Calculated properties

r2SCAN gives PtTiSi (101) [No. 62] a work function of 4.15 eV.